Calculated properties

- K$_5$PtCuO$_2$ [P4/mmm], lattice parameters set to K$_5$PtAuO$_2$ values: HSE calculated E$_g$ 0.80 eV
- MoAu$_8$ [I4/mmm]: HISS calculated E$_g$ 0.00 eV
- Co$_3$GeO$_4$ [I$\bar{4}$2m]: LDA calculated E$_g$ 0.00 eV
- Ca$_2$Cr$_2$O$_5$ [P4/mmm], lattice parameters set to Ca$_2$Ti$_2$O$_5$ values: GGA-PBEsol calculated E$_g$ 0.00 eV
- thiourea (CH4N2S) [Pnma], at 4.5 GPa: DD-RSH-CAM calculated E$_g$ 5.47 eV
- NbRuIrCu [Pmmm], +1.2% biaxial strain in the (001) plane: WC calculated E$_g$ 0.00 eV
- hexagonal yttrium(III) oxide [P$\bar{3}$m1], -1.2% uniaxial strain parallel to [1$\bar{1}$00]: HSE calculated E$_g$ 5.78 eV [experiment: unstrained Y2O3 (cubic, Ia-3): band gap 5.6 eV]
- Ti$_2$Cu$_3$ [I4/mmm]: optB88-vdW calculated E$_g$ 0.00 eV
- CrGeO3 [Pmma], spins ferromagnetic: LDA calculated E$_g$ 0.00 eV
- alpha-beryllium dichloride: LDA calculated E$_g$ 6.19 eV
- Hg$_3$GeO$_4$ [P1], (100) plane strained biaxially by +1.5%: r2SCANh calculated E$_g$ 2.75 eV
- C15 ZrMo$_2$ [Fd$\bar{3}$m]: r²SCAN calculated E$_g$ 0.00 eV [experiment: band gap 0 eV (Laves, a metal, no gap)]
- CsCrTeO$_6$ [P312], at 5 GPa: HSE calculated E$_g$ 2.57 eV
- BaCu$_2$SiTe$_4$ [I222]: TASK calculated E$_g$ 0.60 eV
- hcp titanium, +2.25% shear deformation between [0001] and [11$\bar{2}$0]: rSCAN calculated E$_g$ 0.00 eV [experiment: unstrained Ti (P63/mmc): band gap 0 eV (a metal, no gap)]
- BiN$_2$F$_5$ [Immm], lattice parameters set to SbN$_2$F$_5$ values: DD-PBE0 calculated E$_g$ 7.52 eV